According to MACE-MPA-0 (machine-learned potential), a sheet of VCrBr5Cl has an energy of formation of -1.1 eV/atom. According to r²SCAN, a neutral Cd vacancy (site 3 of 6) in Cd6SSe4Te (P3m1) (36-atom cell) (remark: doubtful) has a net spin moment of the cell of 0.222 μB and a largest spin moment on one atom of 0.027 μB.